Calculated properties

Within RPBE on r2SCAN+rVV10 geometries, a shorted capacitor of polar (Pca21) Hf0.5Zr0.5O2 (001) between W(110) electrodes (8 cation planes thick, ordered alloy, bcc W strained to fit the film, abrupt single-domain model, polarization counted from cubic fluorite, with Nb in place of all the outermost cations and 1/2 O added for each outermost cation at its top interface, polarized away from the top interface) (remark: not checked against measurements) is found to have an electric field in the film perpendicular to the interfaces (positive in the polarisation direction) of 1.6 MV/cm.
Within RPBE on r2SCAN+rVV10 geometries, a thin-film GaN(0001) capacitor (wurtzite phase, SrO-terminated SrVO$_{3}$(001) electrodes, short-circuited) (8 cation monolayers, cubic SrVO$_{3}$ perovskite epitaxially strained to the film, atomically sharp interfaces, single domain) (remark: not checked against measurements; an electrode reconstructed; sensitive to spin; carriers spilled into the film in r2SCAN+rVV10, so barriers and fields reflect a pinned band edge, not the interface) is found to have an electric field in the film perpendicular to the interfaces (positive in the polarisation direction) of -15.5 MV/cm.
Within RPBE on r2SCAN+rVV10 geometries, a short-circuited TiN(111)/Hf$_{0.5}$Zr$_{0.5}$O$_{2}$(001)/TiN(111) capacitor with a polar Pca2_1 film and Ti-terminated electrodes (N = 8 cation planes, ordered alloy, strained rock-salt TiN fitted to the film, atomically sharp single-domain model, polarization referenced to cubic fluorite, 1/6 O removed for every outermost cation at the top interface, polarization directed toward the top interface) (remark: not checked against measurements; a band edge is near the Fermi level in r2SCAN+rVV10, so carriers may spill into the film) is found to have an electric field in the film perpendicular to the interfaces (positive in the polarisation direction) of -2.5 MV/cm.
a short-circuited TiC(001)/PbZr$_{0.5}$Ti$_{0.5}$O$_{3}$(001)/TiC(001) heterostructure with PbZr$_{0.5}$Ti$_{0.5}$O$_{3}$ in the tetragonal P4mm phase (17 cation planes thick, ending in PbO, ordered alloy, rock-salt TiC strained to fit the film, abrupt single-domain model) was studied in PBEsol on r2SCAN+rVV10 geometries (remark: not checked against measurements; the electrode is strained by up to 7.7%; a band edge is near the Fermi level in r2SCAN+rVV10, so carriers may spill into the film), where its electric field in the film perpendicular to the interfaces (positive in the polarisation direction) equals -3.9 MV/cm.
Within TASK on r2SCAN+rVV10 geometries, a shorted capacitor of wurtzite Al0.67Sc0.33N (0001) between Mo(110) electrodes (8 cation planes thick, ordered alloy with zigzag chains of the rarer cation, bcc Mo strained to fit the film, abrupt single-domain model, with 1/3 H added for each outermost cation at its top interface, polarized away from the top interface) (remark: not checked against measurements) is found to have an electric field in the film perpendicular to the interfaces (positive in the polarisation direction) of 1.9 MV/cm.
a tetragonal P4mm PbTiO$_{3}$(001) ferroelectric capacitor with Cu(001) electrodes under short-circuit boundary conditions (17 cation layers, TiO$_{2}$-terminated, fcc Cu electrodes clamped to the film's in-plane lattice, abrupt interfaces, single-domain state) was studied in PBEsol on r2SCAN+rVV10 geometries (remark: not checked against measurements; the electrode is strained by up to 8.7%; carriers spilled into the film in r2SCAN+rVV10, so barriers and fields reflect a pinned band edge, not the interface), where its electric field in the film perpendicular to the interfaces (positive in the polarisation direction) equals -2.8 MV/cm.
Within TASK on r2SCAN+rVV10 geometries, a shorted capacitor of wurtzite Al0.67Sc0.33N (0001) between Ti-ended TiN(111) electrodes (8 cation planes thick, ordered alloy with zigzag chains of the rarer cation, rock-salt TiN strained to fit the film, single domain, with 1/3 O added for each outermost cation at its top interface, polarized away from the top interface) (remark: not checked against measurements; the electrode is strained by up to 5.6%; an interface reacted; sensitive to spin; carriers spilled into the film in r2SCAN+rVV10, so barriers and fields reflect a pinned band edge, not the interface) is found to have an electric field in the film perpendicular to the interfaces (positive in the polarisation direction) of 12.6 MV/cm.
a short-circuited Ru(0001)/wurtzite AlN(0001)/Ru(0001) capacitor (8 cation planes thick, hcp Ru strained to fit the film, abrupt single-domain model, with 1/3 N added for each outermost cation at its top interface, polarized away from the top interface) was studied in LDA on r2SCAN+rVV10 geometries (remark: not checked against measurements), where its electric field in the film perpendicular to the interfaces (positive in the polarisation direction) equals 3.7 MV/cm.
Within r2SCAN+rVV10, a wurtzite Al$_{0.75}$Y$_{0.25}$N(0001) capacitor with B-terminated ZrB$_{2}$(0001) electrodes under short-circuit boundary conditions (8-cation-layer monodomain film, minority cations ordered in zigzag chains, sharp interfaces, AlB$_{2}$-structure ZrB$_{2}$ electrodes strained to the film lattice) (remark: not checked against measurements; the electrode is strained by up to 5.6%) is found to have an electric field in the film perpendicular to the interfaces (positive in the polarisation direction) of 5.8 MV/cm.
a short-circuited Mo(110)/HfO$_{2}$(001)/Mo(110) capacitor with a polar Pca2_1 film (8-cation-layer film, bcc-Mo strained to the film lattice, abrupt monodomain model, polarization referenced to the cubic fluorite phase) was studied in r2SCAN+rVV10 (remark: not checked against measurements), where its electric field in the film perpendicular to the interfaces (positive in the polarisation direction) equals 2.5 MV/cm.
Within RPBE on r2SCAN+rVV10 geometries, a RuAl(110)/FE-Hf$_{0.5}$Zr$_{0.5}$O$_{2}$(001) (Pca2_1)/RuAl(110) junction at zero bias (short circuit) (8 cation planes thick, ordered alloy, CsCl-type RuAl strained to fit the film, abrupt single-domain model, polarization counted from cubic fluorite, with 1 O removed for each outermost cation at its top interface, polarized away from the top interface) (remark: not checked against measurements) is found to have an electric field in the film perpendicular to the interfaces (positive in the polarisation direction) of 1.6 MV/cm.
Within RPBE on r2SCAN+rVV10 geometries, a shorted capacitor of tetragonal (P4mm) PbTiO3 (001) between Ru-ended RuAl(001) electrodes (16 cation planes thick, ending in TiO2 below and PbO above, CsCl-type RuAl strained to fit the film, abrupt single-domain model, polarized toward the top interface) (remark: not checked against measurements; the electrode is strained by up to 8.0%) is found to have an electric field in the film perpendicular to the interfaces (positive in the polarisation direction) of -0.7 MV/cm.
a wurtzite ZnO(0001) thin-film capacitor with its top and bottom Ni(111) electrodes shorted together (8 cation layers, fcc nickel pseudomorphic to the film, single ferroelectric domain, abrupt junctions) was studied in PBEsol on r2SCAN+rVV10 geometries (remark: not checked against measurements; a band edge is near the Fermi level in r2SCAN+rVV10, so carriers may spill into the film), where its electric field in the film perpendicular to the interfaces (positive in the polarisation direction) equals 3.6 MV/cm.
a short-circuited TiN(111)/ZrO$_{2}$(001)/TiN(111) capacitor with a polar Pca2_1 film and Ti-terminated electrodes (10 cation layers, rock-salt TiN strained to match the film, abrupt interfaces, single domain, polarization referenced to cubic fluorite) was studied in RPBE on r2SCAN+rVV10 geometries (remark: not checked against measurements; a band edge is near the Fermi level in r2SCAN+rVV10, so carriers may spill into the film), where its electric field in the film perpendicular to the interfaces (positive in the polarisation direction) equals -2.7 MV/cm.
a tetragonal P4mm PbZr$_{0.5}$Ti$_{0.5}$O$_{3}$(001) ferroelectric capacitor with V(001) electrodes under short-circuit boundary conditions (17 cation planes thick, ending in PbO, ordered alloy, bcc V strained to fit the film, single domain) was studied in RPBE on r2SCAN+rVV10 geometries (remark: not checked against measurements; the electrode is strained by up to 5.3%; an interface reacted), where its electric field in the film perpendicular to the interfaces (positive in the polarisation direction) equals -1.0 MV/cm.
Within TASK on r2SCAN+rVV10 geometries, FE PbZr$_{0.5}$Ti$_{0.5}$O$_{3}$ (tetragonal, P4mm, (001) orientation) between the Rh-terminated faces of two RhAl(001) electrodes shorted together (17 cation planes thick, ending in PbO, ordered alloy, CsCl-type RhAl strained to fit the film, abrupt single-domain model) (remark: not checked against measurements; the electrode is strained by up to 5.2%) is found to have an electric field in the film perpendicular to the interfaces (positive in the polarisation direction) of -1.4 MV/cm.